monoclinic YScO3 (space group #8); DFT (r2SCAN); mean distance from the Y site to its first shell of neighbours 2.233 Å
Y3AlO6 (space group Cm); DFT (PBEsol); mean distance from the Y site to its first shell of neighbours 2.236 Å